Computed values

Si (Fd-3m) with Sb on 1.85% of the Si sites (9.2×10²⁰ cm⁻³), periodic array of neutral dopants, at the undoped r2SCAN lattice; r2SCAN (remark: not checked against measurements); theoretical lattice-strain contribution to the doping-induced band gap change: 0.015 eV
clean GaN(10-10) slab, C atom (bonded to 3 H and C) of intact adsorbed EtOH, adsorbed at an areal density of 1.01/nm²; r²SCAN+rVV10 (remark: at best metastable, as a reacted form is lower); C–H bond length: 1.09 Å; r(C-C): 1.51 Å; vertical distance above the highest heavy atom of the adsorbate-free surface: 3.1 Å
planar-constrained hexagonal h-GaN with 2.08% of the cations replaced by Li and 4.17% by Zr, σ = 0, single SQS configuration, Ga45Zr2LiN48; PBEsol (remark: not checked against measurements); relative energy (wurtzite phase = 0): 390.1 meV per formula unit
Rh2Si (Pnma), (111) surface, outer planes as cut: Si/Rh/Rh/Rh at depths of 0.0/0.6/0.8/1.0 Å, axes: 5.5 × 3.9 × 7.4 Å; rev-vdW-DF2 (remark: not checked against measurements); vacuum work function: 5.01 eV
Pt/GaSe monolayer with one upper-face Se monovacancy (one Pt atom, no substrate); r²SCAN+rVV10 (remark: not checked against measurements; the path crosses beside the opening); energy barrier for passing through the monolayer from its lowest-energy site: 3.77 eV
splitting of surface-bound HCl into adsorbed chlorine and hydrogen atoms on N/Ti-terminated TiN(100); harmonic transition-state theory on rev-vdW-DF2 (remark: this method missed its lab check on barriers; no saddle, as the path falls straight to the products; a reactant or product has no intact minimum); common logarithm of the rate constant of the back reaction in s⁻¹ per site, at 300 °C and unit coverages: 3.6
a 2-atom Cu cluster on monolayer 1T-SnS2, lowest form found, unreacted with the surface; PBEsol (remark: the same calculation in r2SCAN+rVV10 missed its lab check; a much lower form may have been missed; the flat form isn't level); cluster binding energy per atom vs. separated adatoms on the surface (positive = bound): -0.19 eV; binding energy of one atom to the rest of the adsorbed cluster, relative to an isolated adatom (positive if bound): -0.37 eV; formation energy per atom relative to the bulk metal: 0.91 eV; cluster binding energy per atom with respect to atoms in vacuum (> 0 if bound): 3.17 eV
gas-phase dissociative ionization e⁻ + Mo(O)Me → MoMe⁺ + O + 2 e⁻; B2GP-PLYP-D3(BJ)//ωB97X-D3(BJ) (remark: not checked against measurements); thermochemical threshold at 0 K: 13.48 eV
amorphous solid Ru65P35, quenched from the liquid, stationary atoms; PBEsol + Kubo-Greenwood (remark: the same calculation in r2SCAN missed its lab check on glasses; a learned potential made the glass); residual resistivity: 201 uOhm cm
hydrogen interstitial defect in amorphous In-Ga-Zn oxide of metal composition In:Ga:Zn = 1:3:6; HSE06 (remark: a learned potential made the glass; not checked against measurements; some of its traps are shallow in r2SCAN, and may ionise in a larger cell); standard deviation σ across sites of the energy of H bound as O–H beside two trapped electrons with respect to hydridic H, both at charge -1: 0.43 eV
an O vacancy with added N near the interface of amorphous SiO2 on amorphous InGaZnO4 (model 2), 3.2 Å into the amorphous InGaZnO4 from interface 1; HSE06 (remark: one site in one model); total spin magnetic moment (q = +1): 0.00 μ_B; nearest-neighbor distance of the N atom, to O, charge state +1: 1.503 Å; q_IAO(N), charge state +1: -0.85 e
InGaZnO4 in a low-density amorphous state at 4.75 g/cm³, O atom (bonded to 2 In and 1 Ga; to 3 In and 1 Ga without the defect; 3.19 Å from the defect) at interstitial H (charge -1; as a hydroxyl; nearest metals Zn at 2.5 Å, In at 2.7 Å, In at 2.7 Å, Ga at 2.9 Å and Ga at 3.6 Å); r2SCAN (remark: such values missed their lab check; a learned potential made the glass; it may ionize in a larger cell; metals trap two of the electrons, and in HSE06 such forms are almost never as stable as charge +1; the sign means little, as η is near 1); ¹⁷O quadrupole coupling constant (C_Q): -4.68 MHz; asymmetry parameter η of the electric field gradient tensor: 0.97